Pcca BiGaO3(100) on Fm-3m Cs2PtCl6(100) by r2SCAN+rVV10 -> work of separation W<sub>sep</sub> 0.22 J/m^2, shortest distance across the interface 2.89 Å, interface dipole -0.03 eV
zinc-blende ZnTe (110) grown on cubic ZrO<sub>2</sub> (110) by r2SCAN+rVV10 -> work of separation W<sub>sep</sub> 0.75 J/m^2, shortest distance across the interface 1.86 Å, interface dipole 1.42 eV
tetragonal BaTe<sub>2</sub> (100) grown on layered antiperovskite Na<sub>4</sub>OI<sub>2</sub> (001) by r2SCAN+rVV10 -> work of separation W<sub>sep</sub> 0.28 J/m^2, shortest distance across the interface 3.13 Å, interface dipole 0.72 eV
tetragonal ZrO<sub>2</sub> (101) covered by cubic NiMnSb (111) by r2SCAN+rVV10 with HSE06 band edges (remark: this method failed a lab check: a barrier's change between two metals on one substrate) -> Schottky barrier height for electrons 1.84 eV, Schottky barrier height for holes 3.86 eV